Calculations on a palladium-on-copper antisite (Pd$_{\mathrm{Cu}}$) in PdCuSbS$_3$ in P2$_1$2$_1$2$_1$ with r2SCAN with HSE06 band edges yield an emission width at 300 K (hole capture at charge -1) of 0.19 eV.
Calculations on a chlorine-on-oxygen substitution (Cl$_{\mathrm{O}}$) in zircon-type VScO$_4$ in I4$_1$/amd with hybrid DFT (HSE06) (remark: further charges may be stable) yield an emission width at 300 K (hole capture at charge 0) of 0.73 eV.
With r2SCAN with HSE06 band edges, we obtain for nickel in an interstitial position (Ni$_{\mathrm{i}}$) in 4H-SiC (remark: further charges may be stable) an emission width at 300 K (electron capture at charge +1) of 0.39 eV.
With r2SCAN with HSE06 band edges, we obtain for a tantalum-on-molybdenum substitution (Ta$_{\mathrm{Mo}}$) in Mo$_3$BaO$_{10}$ in P2$_1$/c (at (0.33, 0.65, 0.63) on a 4e lattice site) (remark: further charges may be stable) an emission width at 300 K (electron capture at charge 0) of 0.67 eV.
With r2SCAN+rVV10 with HSE06 band edges, we obtain for a zirconium-on-scandium substitution (Zr$_{\mathrm{Sc}}$) in ScYRb$_2$Te$_4$ in P2/m an emission width at 300 K (hole capture at charge 0) of 0.27 eV.
Calculations on a bromine-on-sulfur substitution (Br$_{\mathrm{S}}$) in AlAgP$_2$S$_6$ in Fdd2 (16b site (0.02, 0.24, 0.5)) with r2SCAN with HSE06 band edges (remark: further charges may be stable) yield an emission width at 300 K (hole capture at charge -1) of 0.45 eV.
Calculations on Al on Ca's site in Ca3Al2As4 in C2/c (site 4e at 0 0.1 0.25) with r2SCAN with HSE06 band edges yield an emission width at 300 K (hole capture at charge 0) of 0.31 eV.
With r2SCAN with HSE06 band edges, we obtain for a molybdenum-on-zinc antisite (Mo$_{\mathrm{Zn}}$) in double perovskite MoZnBa$_2$O$_6$ an emission width at 300 K (hole capture at charge +1) of 0.56 eV.
Calculations on Ca vacancy in Ca2SnO4 in Pbam with r2SCAN with HSE06 band edges (remark: further charges may be stable) yield an emission width at 300 K (electron capture at charge -1) of 0.66 eV.
Calculations on an aluminum-on-zirconium substitution (Al$_{\mathrm{Zr}}$) in ordered Hf$_{0.5}$Zr$_{0.5}$O$_2$ in Cmmm with r2SCAN with HSE06 band edges yield an emission width at 300 K (electron capture at charge 0) of 0.72 eV.
Calculations on a zirconium-on-praseodymium substitution (Zr$_{\mathrm{Pr}}$) in Pr$_4$Na$_5$Si$_4$O$_{16}$F in I-4 with r2SCAN with HSE06 band edges (remark: further charges may be stable) yield an emission width at 300 K (hole capture at charge 0) of 0.75 eV.
With r2SCAN with HSE06 band edges, we obtain for Sr vacancy in BaSr3O4 in Cmmm (site 4f at 0.25 0.25 0.5) (remark: further charges may be stable) an emission width at 300 K (electron capture at charge -1) of 0.50 eV.